Computed values

With HSE, we obtain for Ni3P2 in P-4m2 an atomic volume of 11.9 Å^3/atom.
Calculations on TaNbIr in Fmmm with GGA-PBEsol yield an atomic volume of 17.1 Å^3/atom.